DFT results

r2SCAN+rVV10 gives N,N'-diisopropylformamidine adsorbed on bare Cu(111) (molecular adsorption, coverage 0.67 nm⁻²) a shortest bond from adsorbate N to surface Cu of 2.01 Å, a largest change in C-N bond length on adsorption of 0.034 Å and a largest change in N-H bond length on adsorption of 0.019 Å.